Task: estimate the hybrid DFT (HSE06) result for Y3MgN (No. 221) ((001)-plane biaxial strain: -1.5%).
Answer: theoretical energy band gap 0.0 eV

Q: What does DFT (LDA) give for Al2RuPt (No. 225) (same cell size and shape as PtNiAl2)?
A: The theoretical energy band gap is 0.0 eV.

Q: What does hybrid DFT (HSE06) give for Cu2GeSSe2 (Cmc21)?
A: The theoretical energy band gap is 1.1 eV.

Q: What does hybrid DFT (HSE06) give for Ga2Sb4N3As3 (No. 25)?
A: The theoretical energy band gap is 0.0 eV.

Task: estimate the DFT (LDA) result for OsNaCsO4 (No. 82).
Answer: theoretical energy band gap 1.0 eV

Task: estimate the DFT (r2SCAN) result for NiPtCo2 (No. 139) ((100)-plane biaxial strain: -1%).
Answer: theoretical energy band gap 0.0 eV

Q: What does GLLB-SC give for HfSiC2 (No. 186)?
A: The theoretical energy band gap is 2.2 eV.

Task: estimate the hybrid DFT (HSE06) result for ZnHg2CdTe4 (No. 38).
Answer: theoretical energy band gap 0.7 eV